Calculated properties

Formula, Space group, Theory, Result
Ta-W compound TaW3, P4/nmm, optB86b-vdW, formation enthalpy -0.1 eV/atom
Au3TeSe3Br, R3m, TASK, effective mass of electrons 0.56 m₀